r2SCAN meta-GGA gives Rh₂ErB₂C [I4/mmm, no. 139] a crystallographic density Dx of 9.31 g cm⁻³, an energy relative to competing phases of 15 meV/atom and an electronic density of states at the Fermi level N(EF) of 0.33 per eV per atom. In the lab, Co3Gd (R-3m) shows a density of 9.26 g/cm³. r2SCAN meta-GGA predicts that PuNi3-type Co₃Gd has a crystallographic density Dx of 9.33 g cm⁻³, an energy relative to competing phases of -2 meV/atom, a cohesive energy per atom of 4.63 eV per atom and an electronic density of states at the Fermi level N(EF) of 0.78 per eV per atom. In experiments on Na3PO4 (P-421c), the cohesive energy is 4.6 eV per atom (enthalpy of atomisation at 298.15 K). r2SCAN meta-GGA predicts that trisodium phosphate (Na₃PO₄) [I4̄2m, no. 121] has a crystallographic density Dx of 2.69 g cm⁻³, an energy relative to competing phases of 47 meV/atom and a cohesive energy per atom of 4.57 eV per atom. r2SCAN meta-GGA gives Pd₂Y₂Sm [R3̄, no. 148] a crystallographic density Dx of 7.24 g cm⁻³, an energy relative to competing phases of 25 meV/atom and an electronic density of states at the Fermi level N(EF) of 1.09 per eV per atom.